Computed values

| Compound | Space group | Case | Method | Remark | Calculated photodiode band gap [eV] |
|---|---|---|---|---|---|
| spinel ZnSc2S4 | - | wavelength: 470, thickness: 400, diameter: 20, bias: 0.8, gap: G0W0, bands: semilocal | G₀W₀@r2SCAN, without spin-orbit coupling | - | 2.07 |
| orthorhombic zinc tin nitride | Pna21, orthorhombic | - | HSE06, with r2SCAN's spin-orbit correction | - | 1.34 |
| K2PdBi2 | Cmcm, orthorhombic | - | HSE06, with r2SCAN's spin-orbit correction | - | 0.60 |
| delafossite copper aluminum oxide | R-3m, rhombohedral | - | HSE06, without spin-orbit coupling | - | 3.48 |
| iridium(III) sulfide | Pbcn, orthorhombic | - | HSE06, with r2SCAN's spin-orbit correction | - | 1.74 |
| Mg2In2Se5 | P-3m1, trigonal | wavelength: 670, thickness: 2000, diameter: 20, bias: 3, gap: HSE06, bands: semilocal, shift: 0.52 | HSE06, with r2SCAN's spin-orbit correction and a shift set by hand | with an input set by hand | 1.84 |
| Na2ZnO2 | P21/c | - | HSE06, without spin-orbit coupling | - | 3.12 |
| Y2ScN3 | P-3m1, trigonal | wavelength: 355, thickness: 2000, diameter: 80, bias: 5, gap: HSE06, bands: semilocal, permittivity: 33 | HSE06, with r2SCAN's spin-orbit correction | with an input set by hand | 0.97 |
| AgZn2AlTe4 | I-42m, tetragonal | - | HSE06, with r2SCAN's spin-orbit correction | - | 1.77 |
| silver aluminum sulfide | P3m1, trigonal | - | HSE06, with r2SCAN's spin-orbit correction | - | 2.84 |
| PtGeS | Pca21 | - | HSE06, with r2SCAN's spin-orbit correction | - | 1.42 |
| Ag2ZnSnTe4 | I-4, tetragonal | wavelength: 840, thickness: 500, diameter: 5, bias: 0, gap: HSE06, bands: semilocal, electron mobility: 2000, hole mobility: 100 | HSE06, with r2SCAN's spin-orbit correction | with an input set by hand | 0.70 |
| HfTeO5 | C2/c, monoclinic | - | HSE06, with r2SCAN's spin-orbit correction | - | 4.04 |
| Ga4SnSb2Se | I-42m, tetragonal | - | HSE06, with r2SCAN's spin-orbit correction | - | 0.56 |
| ZrGeTe4 | Cmc21, orthorhombic | wavelength: 620, thickness: 100, diameter: 5, bias: 1.2, gap: HSE06, bands: hse06 | HSE06, with r2SCAN's spin-orbit correction | - | 0.65 |
| Hf3SiO8 | C2, monoclinic | wavelength: 193, thickness: 1200, diameter: 40, bias: 3, gap: HSE06, bands: semilocal | HSE06, with r2SCAN's spin-orbit correction | - | 6.30 |